Computed values

HISS predicts that ordered Mg₀.₂₅Zn₀.₇₅S(010) [Cm, no. 8] (9.6-Å-thick slab) has an electron affinity χ of 2.89 eV.
r2SCAN predicts that the (001) surface of Zr2N2O [C2/m] (12.2 Å film) has an electron affinity χ of 3.23 eV.
AM05 gives an ultrathin sheet of ordered Sb₂Se₀.₅Te₂.₅ an electron affinity χ of 4.23 eV.
r2SCAN gives the (100) facet of CdO (cadmium oxide) [I4/mcm, no. 140] (7.6-Å-thick slab) an electron affinity χ of 4.54 eV.
LDA gives KNaZnO₂(001) [C2/c, no. 15] (6.7-Å-thick slab) an electron affinity χ of 2.52 eV.
AM05 gives LiMgCl₂Br(001) [P2₁/m, no. 11] (9.0-Å-thick slab) an electron affinity χ of 2.73 eV.
BLYP gives MgBe₂P₂(112̄0) [P3̄m1, no. 164] (7.3-Å-thick slab) an electron affinity χ of 3.33 eV.
HSE06 gives LaInOSe₂(110) [Aem2, no. 39] (10.6-Å-thick slab) an electron affinity χ of 3.44 eV.